{"compound": "gas-phase dissociative electron attachment e⁻ + Nb(NtBu)Br3 → Nb(NtBu)Br2⁻ + Br", "method": "B2GP-PLYP-D3(BJ)//ωB97X-D3(BJ)", "remark": "not checked against measurements", "reaction threshold energy from thermochemistry at 0 K [eV]": 2.51}
{"compound": "gas-phase dissociative electron attachment e⁻ + BMe(OH)2 → B(OH)2 + CH3⁻", "method": "r²SCAN-D4//ωB97X-D3(BJ)", "remark": "not checked against measurements", "reaction threshold energy from thermochemistry at 0 K [eV]": 4.28}
{"compound": "the gas-phase dissociative electron attachment e⁻ + AlCl2Br → AlCl2⁻ + Br", "method": "B2GP-PLYP-D3(BJ)//ωB97X-D3(BJ)", "remark": "not checked against measurements", "reaction threshold energy from thermochemistry at 0 K [eV]": 1.95}
{"compound": "gas-phase negative ion formation via e⁻ + RhF₃ → RhF₂⁻ + F", "method": "CCSD(T)//ωB97X-D3(BJ)", "remark": "not checked against measurements", "reaction threshold energy from thermochemistry at 0 K [eV]": -0.15}